Simulation summary

With r2SCAN+rVV10, we obtain for SnTe2 [Pbca] a plasma frequency ωp of 1.34 eV, an rms band velocity at the Fermi level of 3.84 ×10⁵ m/s, a ρλ of 119 ×10⁻¹⁶ Ω m², an ωp,min of 1.33 eV, a maximum Drude plasma frequency of 1.36 eV and a resistivity–mean free path product along the best axis of 117 ×10⁻¹⁶ Ω m². Calculations on Rb3AcNp2Te6 [C2/m] with r2SCAN+rVV10 yield a distance between the nearest neptunium and tellurium atoms of 3.19 Å, a distance between the nearest actinium and tellurium atoms of 3.32 Å and a distance between the nearest rubidium and tellurium atoms of 3.59 Å.